ωB97M-V/SMD//B3LYP-D4 with no outer waters predicts that the VO₂F₂(OH)²⁻ ion in water solution (trig. bipyramidal, 2S + 1 = 1) has a HOMO energy of -9.904 eV, a lowest unoccupied MO energy (orbital may be spatially diffuse) of 0.717 eV, an implicit solvation energy of -914.8 kJ mol⁻¹ and a dipole moment μ about the centre of mass of 2.30 D. ωB97M-V/SMD//B3LYP-D4 with no outer waters gives the aqueous species Cu(C₇H₃NO₄)(H₂O)⁻ (distorted T-shaped, singlet, ligand bound by 1 carboxyl O and 1 ring N; ligand, in any protonation state: dipicolinate) a HOMO energy of -8.206 eV, a lowest unoccupied MO energy (orbital may be spatially diffuse) of 0.431 eV, an implicit solvation energy of -261.7 kJ mol⁻¹ and a dipole moment μ about the centre of mass of 1.70 D. ωB97M-V/SMD//B3LYP-D4 with no outer waters gives [In(C₇H₅O₂)(H₂O)₅]2+ in water (octahedral, singlet, ligand bound by 1 carboxyl O; ligand, in any protonation state: benzoate) a HOMO energy of -9.600 eV, a lowest unoccupied MO energy (orbital may be spatially diffuse) of -0.053 eV, an implicit solvation energy of -966.8 kJ mol⁻¹ and a dipole moment μ about the centre of mass of 24.36 D. ωB97M-V/SMD//B3LYP-D4 with no outer waters predicts that the aqueous species BF₃(OH)⁻ (tetrahedral, spin multiplicity 1) has a HOMO energy of -10.933 eV, a lowest unoccupied MO energy (orbital may be spatially diffuse) of 0.802 eV, an implicit solvation energy of -262.1 kJ mol⁻¹ and a dipole moment μ about the centre of mass of 2.17 D. ωB97M-V/SMD//B3LYP-D4 with no outer waters predicts that aqueous [Ni(CH4N2O)(H2O)5]²⁺ (octahedral, triplet, ligand bound by 1 carbonyl O; ligand, in any protonation state: urea) has a HOMO energy of -10.383 eV, a lowest unoccupied MO energy (orbital may be spatially diffuse) of 0.385 eV, an implicit solvation energy of -835.2 kJ mol⁻¹ and a dipole moment μ about the centre of mass of 3.48 D. ωB97M-V/SMD//B3LYP-D4 with no outer waters gives the [Ru(C₂H₄N₄)(H₂O)₅]3+ cation in aqueous media (octahedral, doublet, ligand bound by 1 ring N, protonated at ring N; ligand, in any protonation state: 3-amino-1,2,4-triazole) a HOMO energy of -9.379 eV, a lowest unoccupied MO energy (orbital may be spatially diffuse) of -1.816 eV, an implicit solvation energy of -1779.5 kJ mol⁻¹ and a dipole moment μ about the centre of mass of 8.91 D. ωB97M-V/SMD//B3LYP-D4 with no outer waters predicts that aqueous [WO2F(OH)(H2O)2] (distorted octahedral, singlet) has a HOMO energy of -10.889 eV, a lowest unoccupied MO energy (orbital may be spatially diffuse) of 0.642 eV, an implicit solvation energy of -184.7 kJ mol⁻¹ and a molecular dipole moment of 14.79 D. ωB97M-V/SMD//B3LYP-D4 with no outer waters gives the [Fe(C₃H₄N₂)(H₂O)₅]3+ cation in aqueous media (octahedral, sextet, ligand bound by 1 ring N, protonated at ring N; ligand, in any protonation state: imidazole) a HOMO energy of -9.725 eV, a lowest unoccupied MO energy (orbital may be spatially diffuse) of -2.534 eV, an implicit solvation energy of -1771.1 kJ mol⁻¹ and a dipole moment μ about the centre of mass of 10.14 D.